{"formula": "Ag₂Ga₂Se₃Po", "sg": "C2, no. 5", "case": "neutral V_Po center, 32-site supercell", "xc": "HSE", "computed largest eigenvalue gap in the neighborhood of the Fermi level [eV]": 1.444, "computed gap between the highest occupied and lowest unoccupied levels [eV]": 1.444}
{"formula": "InGeTe₃", "case": "P_Te center in a sheet, 16.7% P-doped", "xc": "TM", "computed largest eigenvalue gap in the neighborhood of the Fermi level [eV]": 1.054, "computed gap between the highest occupied and lowest unoccupied levels [eV]": 0.000}